monoclinic AsCuO4Tl2 (space group No. 4) / DD-RSH-CAM with spin-orbit coupling / computed lowest direct band-to-band transition energy minus band gap in DD-RSH-CAM 0.40 eV
tetragonal HgMgN4Si2 (space group No. 82) / DD-RSH-CAM with spin-orbit coupling / computed lowest direct band-to-band transition energy minus band gap in DD-RSH-CAM 1.09 eV
PON (space group I212121) / DD-RSH-CAM / computed lowest direct band-to-band transition energy minus band gap in DD-RSH-CAM 0.56 eV
kyawthuite (BiO4Sb) / DD-RSH-CAM with spin-orbit coupling / computed lowest direct band-to-band transition energy minus band gap in DD-RSH-CAM 0.25 eV